DFT results

At the HSE06 on r2SCAN geometries level, a Zn atom (bonded to 4 O and 1 H; to 4 O without the defect; 1.86 Å from the defect) at interstitial H (charge -1; as H on metal; nearest metals Zn at 1.7 Å, Zn at 1.8 Å, Zn at 1.9 Å, Ga at 3.5 Å and In at 3.5 Å) in amorphous In-Ga-Zn-O (In:Ga:Zn = 2:1:3) (remark: such values missed their lab check; a learned potential made the glass; usually not the lowest form at this charge; includes a lasting rearrangement of the glass) shows a ⁶⁷Zn quadrupole coupling constant (C_Q) of 23.0 MHz.